DFT results

ωB97M-V//ωB97X-D3(BJ) run on the gas-phase dissociation Ta(OH)4⁺ → Ta(OH)3 + OH⁺ (remark: not checked against measurements) finished: dissociation energy at 0 K = 12.15 eV
ωB97M-V//ωB97X-D3(BJ) run on gas-phase dissociation TaCl5(NHMe2)⁺ (in loosely held pieces) → TaCl5⁺ + HNMe2 (remark: not checked against measurements) finished: dissociation energy at 0 K = 2.64 eV
ωB97M-V//ωB97X-D3(BJ) run on gas-phase dissociation GaMe2(vinyl)⁺ → GaMe(vinyl)⁺ + CH3 (remark: not checked against measurements) finished: dissociation energy at 0 K = 0.56 eV
ωB97M-V//ωB97X-D3(BJ) run on gas-phase dissociation GaH2Et⁺ → GaHEt + H⁺ (remark: not checked against measurements) finished: dissociation energy at 0 K = 8.11 eV
ωB97M-V//ωB97X-D3(BJ) run on gas-phase dissociation SiF3(OtBu)⁺ → SiF3 + OtBu⁺ (rearranged) (remark: not checked against measurements) finished: dissociation energy at 0 K = 1.24 eV
ωB97M-V//ωB97X-D3(BJ) run on elimination of a neutral Co atom from gaseous Co(SiCl3)⁻ to form SiCl3⁻ (remark: not checked against measurements; a ground state's spin is unsure) finished: dissociation energy at 0 K = 1.33 eV
ωB97M-V//ωB97X-D3(BJ) run on gas-phase dissociation TaF5(thf)⁺ (in loosely held pieces) → TaF5 + THF⁺, thf: tetrahydrofuran (remark: not checked against measurements) finished: dissociation energy at 0 K = 0.32 eV
ωB97M-V//ωB97X-D3(BJ) run on the gas-phase dissociation ScCl3(CO)⁺ → ScCl3⁺ + CO (remark: not checked against measurements) finished: dissociation energy at 0 K = 0.95 eV
ωB97M-V//ωB97X-D3(BJ) run on the gas-phase dissociation Mo(C2H4)(CO)4⁺ → Mo(CO)4 + C2H4⁺ (remark: not checked against measurements; far from the other functionals) finished: dissociation energy at 0 K = 4.11 eV
ωB97M-V//ωB97X-D3(BJ) run on gas-phase dissociation MoMeCl4⁻ → MoMeCl3⁻ + Cl (remark: not checked against measurements) finished: dissociation energy at 0 K = 3.44 eV
ωB97M-V//ωB97X-D3(BJ) run on the gas-phase dissociation ScCl2(NEtMe)⁻ → ScCl(NEtMe) + Cl⁻ (remark: not checked against measurements) finished: dissociation energy at 0 K = 2.89 eV
ωB97M-V//ωB97X-D3(BJ) run on gas-phase dissociation Mo(iPr)F5⁺ (in loosely held pieces) → Mo(iPr)F4⁺ (as loosely held pieces) + F (remark: not checked against measurements; a ground state's spin is unsure; DFT may falsely share the charge between the ion's pieces) finished: dissociation energy at 0 K = 4.05 eV
ωB97M-V//ωB97X-D3(BJ) run on gas-phase dissociation MoCp2(OMe)2⁻ (rearranged) → MoCp(OMe)2⁻ + Cp (remark: not checked against measurements; a ground state's spin is unsure) finished: dissociation energy at 0 K = 2.31 eV
ωB97M-V//ωB97X-D3(BJ) run on gas-phase fragmentation of the MnBr(CO)4⁻ anion to MnBr(CO)3⁻ and neutral CO (remark: not checked against measurements; the double hybrid and the other functionals disagree) finished: dissociation energy at 0 K = 1.18 eV
ωB97M-V//ωB97X-D3(BJ) run on loss of H⁻ from gaseous TeH⁻ leaving a neutral Te atom (remark: not checked against measurements) finished: dissociation energy at 0 K = 3.94 eV
ωB97M-V//ωB97X-D3(BJ) run on gas-phase dissociation AlH(NHMe)⁻ → AlH + NHMe⁻ (remark: not checked against measurements) finished: dissociation energy at 0 K = 3.28 eV